| formula | space group | case | method | remark | result | experiment |
|---|---|---|---|---|---|---|
| 4H-SiC | - | C interstitial (C$_\text{i}$), most stable geometry for each charge state | DD-r2SCAN | not checked against measurements | transition level above valence band (+2/+1) 1.03 eV; pressure coefficient of the transition level's height above the valence band (+2/+1) 5 meV/GPa; pressure coefficient of the transition level's depth below the conduction band (+2/+1) -2 meV/GPa | - |
| Si-I | - | complex of a Se substitutional and a Se substitutional (SeSi–SeSi), N↑ − N↓ equivalent to 1 μB at q = +1 and 0 μB at q = 0 | DD-r2SCAN | - | transition level above valence band (+1/0) 0.95 eV; transition level below conduction band (+1/0) 0.20 eV | - |
| Si$_{2}$CN$_{4}$ | Aea2 | B interstitial defect (B$_\text{i}$) | HSE | a lower state may be missing; the host's gap may be too narrow; this method missed its lab check | transition level above valence band (+3/+1) 1.14 eV; transition level below conduction band (+3/+1) 4.67 eV; transition level above valence band (+1/0) 2.94 eV; transition level below conduction band (+1/0) 2.87 eV; transition level above valence band (0/-1) 3.39 eV; transition level below conduction band (0/-1) 2.42 eV | - |
| an adatom of Sb on free-standing monolayer GaS | - | - | dielectric-dependent range-separated hybrid r2SCAN | such values missed their lab check | transition level above valence band (+1/0) 1.81 eV; transition level below conduction band (+1/0) 2.48 eV; transition level relative to the vacuum level (+1/0) -5.52 eV; transition level above valence band (0/-1) 3.65 eV; transition level below conduction band (0/-1) 0.64 eV; transition level relative to the vacuum level (0/-1) -3.69 eV | - |
| GaAl$_{7}$N$_{8}$ | Cm | Ni substituting for Ga (NiGa), ordered phase of the alloy | r2SCAN with HSE06 band edges | less sure for a partly filled d or f shell; the host's gap may be too narrow; this method missed its lab check | transition level above valence band (+1/0) 0.69 eV; transition level below conduction band (+1/0) 4.54 eV; transition level above valence band (0/-1) 2.60 eV; transition level below conduction band (0/-1) 2.62 eV; transition level above valence band (-1/-2) 4.81 eV; transition level below conduction band (-1/-2) 0.42 eV | - |
| an adatom of F on free-standing monolayer SnO | - | - | HSE | the defect holds the carrier little better than the perfect sheet does; such values missed their lab check | transition level above valence band (-1/-2) 4.28 eV; transition level below conduction band (-1/-2) -0.29 eV; transition level relative to the vacuum level (-1/-2) -1.82 eV | - |
| HfZrO$_{4}$ | P2$_{1}$ | Ti substituting for Zr (TiZr), ordered phase of the alloy | G0W0@r2SCAN + r2SCAN relaxation energies | less sure for a partly filled d or f shell; the host's gap may be too narrow; not converged with the cell's size; not checked against measurements | transition level above valence band (0/-1) 3.88 eV | - |
| Ga-site Mg in free-standing GaSe single layer | - | - | dielectric-dependent range-separated hybrid r2SCAN | such values missed their lab check | transition level above valence band (+1/0) 0.85 eV; transition level below conduction band (+1/0) 2.89 eV; transition level relative to the vacuum level (+1/0) -5.94 eV; transition level above valence band (0/-1) 1.62 eV; transition level below conduction band (0/-1) 2.12 eV; transition level relative to the vacuum level (0/-1) -5.18 eV | - |
| ferroelectric LiNbO3 | R3c | B on O's site | HSE | an unsure finite-size correction; the host's gap is unsure | transition level above valence band (+5/+3) 4.08 eV; transition level below conduction band (+5/+3) 1.15 eV | - |
| YAG (Y$_{3}$Al$_{5}$O$_{12}$) | Ia-3d | Mo interstitial defect (Mo$_\text{i}$) | r2SCAN with HSE06 band edges | a lower state may be missing; less sure for a partly filled d or f shell; an unsure finite-size correction; the host's gap may be too narrow | transition level above valence band (+5/+4) 1.47 eV; transition level below conduction band (+5/+4) 4.78 eV; transition level above valence band (+4/+3) 2.68 eV; transition level below conduction band (+4/+3) 3.57 eV; transition level above valence band (+3/+2) 4.01 eV; transition level below conduction band (+3/+2) 2.25 eV | - |
| C | Fd-3m | Pb on C's site | HSE | spin-orbit coupling matters here, and is left out; not converged with the cell's size; the host's gap may be too narrow | transition level above valence band (+1/0) 0.23 eV; transition level below conduction band (+1/0) 5.07 eV | - |
| wurtzite GaN | P63mc | C on Ga's site | r2SCAN with HSE06 band edges + a hydrogenic model with r2SCAN's band mass | the host's gap may be too narrow; this method missed its lab check | transition level above valence band (+1/0) 3.19 eV; transition level below conduction band (+1/0) 0.03 eV | GaN (P63mc): defect level below the conduction band 0.4 eV (for C, donor, tentatively Ga site) |
| In3AlAs4 | P-43m | interstitial Si, an ordered alloy | HSE06 + a hydrogenic model with r2SCAN's band mass | a lower state may be missing; spin-orbit coupling matters here, and is left out; this method missed its lab check | transition level above valence band (+2/+1) 1.01 eV; transition level below conduction band (+2/+1) 0.02 eV; transition level above valence band (+1/0) 1.04 eV; transition level below conduction band (+1/0) 0.00 eV | - |
| oxygen interstitial defect in amorphous In-Ga-Zn oxide of metal composition In:Ga:Zn = 2:1:1 | - | at a site where it rests at charge 0 as a peroxide ion, with O bonded to In at 2.18 Å, Ga at 2.19 Å, In at 2.24 Å, and O bonded to In at 2.11 Å | r²SCAN | a learned potential made the glass; not checked against measurements, and a related check on crystals missed; one site in one model | transition level above valence band (0/-2) 0.59 eV | - |
| β-Ga$_{2}$O$_{3}$ | C2/m | Ag interstitial defect (Ag$_\text{i}$) | G0W0@r2SCAN + r2SCAN relaxation energies | a lower state may be missing; less sure for a partly filled d or f shell; the host's gap may be too narrow; not converged with the cell's size; not checked against measurements | transition level above valence band (+2/+1) 1.07 eV | - |
| additional Pb atom in F-doped silica glass (SiOF) with 7% F | - | mean of per-cell minimum-energy sites | HSE06 on r2SCAN geometries | not checked against measurements; the glass is a bond-switching model | transition level above valence band (+2/+1) 3.31 eV; transition level above valence band (+1/0) 5.22 eV | - |